hydroxylated m-ZrO$_2$($\bar{1}$11), bridging OH coverage 4.5 nm⁻², reaction MoCl5 → MoCl4* + Cl* at a full inhibitor layer of bis(dimethylamino)dimethylsilane (bound by SiMe2(NMe2)2 + H* → SiC4H12N* + C2H7N; 2.3 per nm²), less one molecule per cell,, 1.33 nm² cell | rev-vdW-DF2//r2SCAN+rVV10 (remark: not checked against measurements; in the adsorbed product the ligand only bridges to the surface; other bonds change too) | reaction energy (from the separated reactants to the adsorbed products): -2.96 eV
the reaction MoO2I2* + Al* → MoO2I* + AlI* on Mo(110) | optB88-vdW//rev-vdW-DF2 (remark: this method puts whole depositions too far uphill; a bond is so stretched that an adsorbate may be little more than its pieces) | reaction energy (each species adsorbed separately): 0.11 eV
COOH* → CO$_2$* + H* on Al/Ir-terminated IrAl(110) | optB88-vdW//rev-vdW-DF2 (remark: not checked against measurements) | reaction energy (each species adsorbed separately): 0.01 eV
the reaction CH3NH2* → CH2NH2* + H* on Ni/Si-terminated NiSi(111) | RPBE//rev-vdW-DF2 (remark: not checked against measurements) | reaction energy (each species adsorbed separately): -0.11 eV